Computed values

Formula	Symmetry	System	Functional	Result
tetragonal C3 N1 Nb2 Ti2	I4/mmm	-	GGA-PBEsol	volume 10.4 Å³ per atom
monoclinic Al2 As3 Ga2 Sb1	C2	Si on the As site (Si_{As}) (site 1 of 2), 1 in 12	PBE+D3(BJ)	calculated widest gap near the Fermi level 0.688 eV; calculated gap between filled and empty levels 0.000 eV